Simulation summary

## zirconium sulfocarbide MAX phase, Ti-for-Zr substitution, 1/16 substitution
PET-MAD-S 1.6 (machine-learned potential) results
substitution energy E_sub: 0.53 eV

## TaYC2 in #166, N-for-C substitution, 1/14 substitution
SevenNet-l3i5 (machine-learned potential) results
substitution energy E_sub: -1.85 eV

## AgScP2S6 in #163, La-for-Sc substitution, 1/4 substitution
r2SCAN+D3(BJ) results
substitution energy E_sub: -0.32 eV

## Al2AgNiRu in #107, Pd-for-Ru substitution, 1/5 substitution
PBE results
substitution energy E_sub: -1.12 eV

## α-NaAlO2 in R-3m, Ga substituting for Al, 1 in 16
PET-MAD-S 1.6 (machine-learned potential) results
substitution energy E_sub: 3.10 eV

## Al3Co in #123, Zn-for-Co substitution, 1/8 substitution
r2SCAN results
substitution energy E_sub: 1.37 eV

## Al2InAs3 in #156, Si-for-Al substitution (site 2 of 2), 1/8 substitution
PW91 results
remark: doubtful: it includes the strain energy of another functional's geometry
substitution energy E_sub: 1.79 eV

## In2AsSb in #156, Bi-for-Sb substitution (site 1 of 3), 1/9 substitution
r2SCAN+D3(BJ)-ATM results
remark: doubtful: it includes the strain energy of another functional's geometry
substitution energy E_sub: 0.44 eV

## MoWSe3Te in #156, Bi-for-W substitution, 1/4 substitution
PET-OMat-S (machine-learned potential) results
remark: doubtful: it includes the strain energy of another functional's geometry
substitution energy E_sub: 3.53 eV

## Pb2SSe in #99, Sn-for-Pb substitution (next to 2 S and 4 Se), 1/16 substitution
MACE-MPA-0 (machine-learned potential) results
substitution energy E_sub: 0.24 eV

## Re2Ta in #139, Hf-for-Re substitution, 1/18 substitution
MACE-MPA-0 (machine-learned potential) results
substitution energy E_sub: -1.00 eV

## ZnCu7 in #10, Fe-for-Cu substitution (site 1 of 5), 1/28 substitution
PBEsol results
substitution energy E_sub: 0.68 eV

## Ge5Si7 in P1, Al substituting for Ge (site 5 of 5), 1 in 10
PBE results
substitution energy E_sub: 0.67 eV

## HfSiC2 in #1, N-for-C substitution (site 6 of 8), 1/16 substitution
PBEsol results
remark: doubtful
substitution energy E_sub: -2.32 eV

## Mo2S3Se in P-3m1, Sb substituting for Se, 1 in 6
MACE-MPA-0+D3(BJ) (machine-learned potential) results
substitution energy E_sub: 1.47 eV

## Ge3Si3N8 in #5, Ga-for-Si substitution (site 1 of 2), 1/6 substitution
LDA results
remark: doubtful: it includes the strain energy of another functional's geometry
substitution energy E_sub: 2.93 eV